Simulation summary

transition-state theory on rev-vdW-DF2//r2SCAN+rVV10 gives the etch step (*Ge)2(*GeH)GeF + HF(g) + H2O(g) → (*Ge)2GeF2 + *GeH2 + H2O(g) (HF breaking the Ge-Ge dimer bond, with H2O as the proton's relay) on H-terminated Ge(100)-(2×1) (one H per dimer atom) (1.28 nm² surface cell) (remark: r2SCAN+rVV10 missed its lab check on barriers) a log10 of the rate constant of crossing the barrier in s⁻¹ (from the adsorbed state, 25 °C) of -6.9, a log10 of the rate constant of crossing the barrier in s⁻¹ (from the adsorbed state, 250 °C) of 0.9 and a log10 of the rate constant of crossing the barrier in s⁻¹ (from the adsorbed state, 600 °C) of 5.1.